interstitial O in amorphous In-Ga-Zn-O with an In:Ga:Zn atomic ratio of 1:1:2, charge -1, with O bonded to Ga at 1.85 Å, Ga at 1.88 Å / r2SCAN meta-GGA (remark: a learned potential made the glass) / AIM charge q(O) of that atom: -0.98 e
interstitial O in amorphous InGaZnO4 of low density (4.75 g/cm³), charge -1, with O bonded to Zn at 1.99 Å, Zn at 2.09 Å, In at 2.16 Å / r2SCAN meta-GGA (remark: a learned potential made the glass; a lower form of another sort isn't counted) / AIM charge q(O) of that atom: -1.07 e